Simulation summary

K2Te5 (C2/m) / GGA-PBEsol / lowest ω_opt(Γ) (< 0 if imaginary): 42.13 cm⁻¹
Li3PuO4 (I4/mmm) / SevenNet-0 (machine-learned potential) / lowest ω_opt(Γ) (< 0 if imaginary): 146.9 cm⁻¹
Zr2Ti2BiSb (I4mm) / HSE06 hybrid DFT / lowest ω_opt(Γ) (< 0 if imaginary): 76.50 cm⁻¹
YBO3 (R-3c) / SevenNet-l3i5 (machine-learned potential) / lowest ω_opt(Γ) (< 0 if imaginary): 109.9 cm⁻¹
YInRu2O7 (Imma) / SevenNet-l3i5 (machine-learned potential) (remark: not the ground state) / lowest ω_opt(Γ) (< 0 if imaginary): 62.40 cm⁻¹
LiHg2GaSe4 (I-4) / GGA-PBEsol / lowest ω_opt(Γ) (< 0 if imaginary): 28.51 cm⁻¹
NiCu4Al2 (I4mm) / EAM (force field) (remark: doubtful: it relaxed to a cell whose proportions differ from the given one's by over 8%) / lowest ω_opt(Γ) (< 0 if imaginary): 77.04 cm⁻¹
Nb4AlGeC2 (P-6m2) / HSE06 hybrid DFT / lowest ω_opt(Γ) (< 0 if imaginary): 95.09 cm⁻¹
ordered Cd0.25Hg0.25Zn0.5S (I-42m) / MACE-MPA-0 (machine-learned potential) / lowest ω_opt(Γ) (< 0 if imaginary): 50.99 cm⁻¹
Rb2K2SnBi2 (R-3m) / MACE-MPA-0 (machine-learned potential) / lowest ω_opt(Γ) (< 0 if imaginary): -49.61 cm⁻¹
La2RhPt3Ge4 (P-4m2) / PET-OMAD-S (machine-learned potential) / lowest ω_opt(Γ) (< 0 if imaginary): 53.56 cm⁻¹
BaWSe3 (Pm-3m) / GGA-PBEsol / lowest ω_opt(Γ) (< 0 if imaginary): -33.07 cm⁻¹
NbRu4Al (F-43m) / HSE06 hybrid DFT / lowest ω_opt(Γ) (< 0 if imaginary): -107.8 cm⁻¹
Au5PS4Cl2 (Cm) / MACE-MPA-0 (machine-learned potential) / lowest ω_opt(Γ) (< 0 if imaginary): -28.61 cm⁻¹
Ba2CoAgN (P4/mmm) / HSE06 hybrid DFT / lowest ω_opt(Γ) (< 0 if imaginary): 42.01 cm⁻¹
copper(II) hexafluorozirconate (I4/m) / rev-vdW-DF2 / lowest ω_opt(Γ) (< 0 if imaginary): -38.70 cm⁻¹